fluorinated beta-Ga2O3(010), 11.6 F/nm², ligand transfer F* + SiF3Cl → Cl* + SiF4, which hands Cl to a top Ga atom (originally bonded to 3 F and 2 O), in-plane supercell area: 1.37 nm2 by RPBE//r²SCAN+rVV10 (remark: not checked against measurements; the surface is metastable, as it has a lower form) → energy of the most strongly bound state found relative to the separated reactants -0.16 eV